DFT results

| compound | space group | system | functional | remark | result |
|---|---|---|---|---|---|
| Ir2VGa | I4/mmm | 193Ir Mössbauer spectrum | DFT (r2SCAN) | - | Ir quadrupole splitting 1.76 mm/s; EFG Vzz (Ir) 11.4 ×10²¹ V/m²; ηQ(Ir) 0.05 |
| monoclinic CrNb2O6 | C2/m | - | r²SCAN+SOC | - | orbital magnetic moment of chromium with spins along [1 0 0.87] -0.033 μ_B; orbital magnetic moment of niobium with spins along [1 0 0.87] -0.004 μ_B |
| monoclinic bismuth titanate | Pc | point defect Nb_Ti, under growth conditions most conducive to the defect, on the 2a site at (0.83, 0.25, 0.49) | r²SCAN with HSE06 band edges | further charges may be stable | defect formation energy ΔHD,q (q = +1, EF = EV) -2.25 eV |
| tetragonal TiTaVRh | P4mm | - | DFT (r2SCAN) | - | C13 134 GPa; C33 310 GPa |
| orthorhombic Pd7Se4(100) on monoclinic BiO2(100) | - | - | r²SCAN+rVV10 | - | interface dipole 0.92 eV |
| hexagonal Y2CuAuO4 | P-6m2 | - | DFT (r2SCAN) | - | EFG Vzz (Au) -36.7 ×10²¹ V/m²; ηQ(Au) 0.00; absolute value of eQV_zz/h at the gold nucleus 485 MHz; max. NQR freq. (Au) 243 MHz |
| Ag2CuTeSe4 | I-4 | - | r²SCAN+rVV10 | - | C13 51.9 GPa; C33 59.3 GPa; C66 10.2 GPa |
| orthorhombic AgGaTeSe | I212121 | - | r²SCAN+rVV10 | - | per-axis rms displacement of Ag atoms from equilibrium at 298 K 0.188 Å; per-axis rms displacement of Ga atoms from equilibrium at 298 K 0.121 Å; per-axis rms displacement of Te atoms from equilibrium at 298 K 0.128 Å; per-axis rms displacement of Se atoms from equilibrium at 298 K 0.131 Å |
| interface of GaAs with In0.375Al0.3125Ga0.3125P, (001) orientation, at the in-plane lattice constant of GaAs | - | - | HSE06+SOC | - | conduction band offset (second layer relative to the first layer) 0.230 eV |
| orthorhombic SrLaSi2 | Cmcm | - | DFT (r2SCAN) | - | absolute value of eQV_zz/h at the lanthanum nucleus 58.5 MHz; max. NQR freq. (La) 12.5 MHz |
| Rh3Ir | P4/mmm | 193Ir Mössbauer spectrum | DFT (r2SCAN) | - | Ir quadrupole splitting 0.12 mm/s; EFG Vzz (Ir) 0.81 ×10²¹ V/m²; ηQ(Ir) 0.00 |
| rhombohedral silver bismuth selenide | - | substitutional vanadium on the Bi site | hybrid DFT (HSE06) | - | (1-/0) defect level above the top of the valence band 0.26 eV; (1-/0) defect level below the bottom of the conduction band 0.47 eV |
| tetragonal copper magnesium tin selenide | P-42m | hole transport | HSE06+SOC | - | 600 K Seebeck coefficient when doped to 1e+18 carriers per cubic centimeter 149 μV K⁻¹; 600 K Seebeck coefficient when doped to 1e+19 carriers per cubic centimeter 418 μV K⁻¹; 600 K Seebeck coefficient when doped to 1e+20 carriers per cubic centimeter 244 μV K⁻¹; 600 K Seebeck coefficient when doped to 1e+21 carriers per cubic centimeter 111 μV K⁻¹ |
| monoclinic C8H6N2S6 | P21/c | - | r²SCAN+rVV10 shifted to the HSE06 gap | - | direct contribution to the absorption coefficient at 589 nm 36 per μm |
| hexagonal HfTi5 | P-62m | - | DFT (r2SCAN) | - | number of electrons per f.u. not assigned to any atom 0.31 |
| chalcopyrite CuBS2 | - | point defect B_i, in the growth regime where the defect forms most readily | r²SCAN with HSE06 band edges | further charges may be stable | energy of defect formation with the Fermi level at the gap centre 3.51 eV |